DFT results

When O substituting for N (next to 3 Hf and 3 Zr) in HfZr2N3 (P-3m1) (1 in 12) is calculated with r2SCAN, the density of states within about 0.4 eV of the Fermi level is 0.302 states/eV per atom.

When Sn2V5Nb (P-4m2) is calculated with PET-MAD-S 1.6 (machine-learned potential), the formation energy is -0.10 eV per atom.

When InGa4AlSb6 (Pm) is calculated with SevenNet-0 (machine-learned potential), the shear modulus (Hill average) is 14.96 GPa, the Young's modulus (Hill average) is 39.97 GPa, the highest zone-centre vibration of the computed cell is 286.8 cm⁻¹ and the energy of mixing from In5AlSb6 and Ga5AlSb6 in the Pm structure is 3.237 meV/atom.

When ScH2Cl (P6/mmm) is calculated with PBE, the density of states within about 0.2 eV of the Fermi level is 0.081 states/eV per atom.

When the (100) surface plane of CsCNS (Pnma) (8.2 Å thick layer) is calculated with PBEsol, the theoretical smallest direct gap is 4.168 eV.

When Pd-site Ni in Pb2Pd (I4/mcm) (1 of 8 replaced) is calculated with r2SCAN (remark: doubtful: it includes the strain energy of another functional's geometry), the substitution energy is 1.05 eV.

When AlGa4As4Sb (Cm) is calculated with PBE, the electron effective mass is 0.04 electron masses.

When TiCu2Co (P4mm) is calculated with PBEsol (remark: doubtful), the density of states within about 0.2 eV of the Fermi level is 0.566 states/eV per atom.

We ran revTPSS on the (100) surface plane of ordered CdSe0.5S0.5 (Pmn21) (8.6 Å thick layer) and found that its theoretical smallest direct gap is 1.697 eV.

When the (001) surface of monoclinic InGaO3 (C2/m) (11.8 Å film) is calculated with PBEsol, the surface energy is 1.44 J/m².

When a neutral Ga-on-Se antisite (site 1 of 2) in Ga4TeSe2S (P3m1) (32-atom cell, from the pure elements) is calculated with PET-OMat-S (machine-learned potential) (remark: doubtful: it includes the strain energy of another functional's geometry), the formation energy is 2.75 eV.

When In2PAs (P3m1) is calculated with PET-OMat-S (machine-learned potential), the volume is 28.0 Å³ per atom.

When the (110) surface plane of zinc blende Si0.5Ge0.5 (3.9 Å layer with hydrogen surface passivation) is calculated with HSE06, the electron affinity is 2.53 eV.

We ran revPBE+D3(BJ) on Cd5HgS3Te2Se (Pm) and found that its formation energy is -0.45 eV per atom.

We ran HSE06@PBE on the (010) surface plane of HgCd2S2Se (Cm) (4.1 Å thick layer) and found that its theoretical band gap is 2.59 eV.

We ran MACE-MPA-0 (machine-learned potential) on Al2GaIn3As2Sb4 (Cm) and found that its volume is 30.7 Å³ per atom.

When the (010) surface plane of Si2P2O (Cmc21) (12.7 Å thick layer) is calculated with PBEsol, the ionization energy is 5.25 eV.

When Ga3InTe2Se2 (P3m1) is calculated with HSE06@PBE, the theoretical widest gap near the Fermi level is 0.738 eV and the theoretical gap between filled and empty levels is 0.738 eV.

We ran SevenNet-l3i5+D3(BJ) (machine-learned potential) on ordered Mg0.5Zn0.5Se (R3m) and found that its bulk modulus is 53 GPa.

When Zr3TiHfN5 (Imm2) is calculated with PET-OMat-S (machine-learned potential), the bulk modulus is 242 GPa.

When a neutral Sb vacancy (site 2 of 2) in In3AsSb2 (P3m1) (24-atom supercell) is calculated with LAK (remark: doubtful), the density of states within about 0.4 eV of the Fermi level is 0.143 states/eV per atom.

We ran PBE on a (100) slab of ordered Zr0.5Ti0.5Si (slab thickness of about 10 Å, indexed in the ordered cell, Zr atoms nearest the surface replaced with Nb) and found that its work function is 4.02 eV.

We ran rev-vdW-DF2 on a neutral Te-on-Mo antisite defect in MoSTe (P-3m1) ((0001) biaxial strain ε = +3% (indexed on the ordered crystal's axes), 24 atoms per cell) (remark: doubtful) and found that its net spin moment of the cell is 0.243 μB and its largest spin moment on one atom is 0.027 μB.

When ZrHf2S6 (C2/m) is calculated with LDA (remark: doubtful: it includes the strain energy of another functional's geometry), the formation energy is -1.78 eV per atom.

When a (100) film of MgGeO3 (about 11 Å thick (on the ordered crystal's own axes), with Se for the outermost O) is calculated with PBE, the work function is 4.36 eV.

When a neutral Sn vacancy (site 1 of 2) in Sn2GeSiO8 (Cmm2) (24-atom cell) is calculated with LDA, the mean outward shift of the defect site's first shell of neighbours is 0.067 Å and the largest shift of a host atom is 0.122 Å.

We ran HSE06@PBE on a freestanding sheet of In4TeSeS2 (Pm) (2 ML) (remark: doubtful) and found that its ionization energy is 6.29 eV.

When ordered W0.8Mo0.2 (Fmmm) is calculated with PBE, the density of states within about 0.2 eV of the Fermi level is 0.499 states/eV per atom.

We ran LDA on the (11-20) surface plane of In2Ca (P63/mmc) (4.9 Å thick layer) (remark: doubtful: it includes the strain energy of another functional's geometry) and found that its surface energy is 1.01 J/m².

When N-site C in InN (x_C = 5.56%) is calculated with r2SCAN (remark: doubtful: the moment doesn't fit the electron count, so bands are partly filled on this k-mesh), the net spin moment of the cell is 0.851 μB and the largest spin moment on one atom is 0.179 μB.

When a neutral Ga vacancy in D019 GaTi3 (Ti-rich limit, 24-atom supercell) is calculated with r2SCAN, the formation energy is 2.81 eV.

When Al-site Ga (next to 1 As and 3 Sb) in BiAl3AsSb (P3m1) (1 of 12 replaced) is calculated with HSE06, the theoretical widest gap near the Fermi level is 0.544 eV and the theoretical gap between filled and empty levels is 0.544 eV.